LaCa₂Se₃ (#71) by hybrid DFT (HSE06) -> elastic Debye temperature θ_D 301.2 K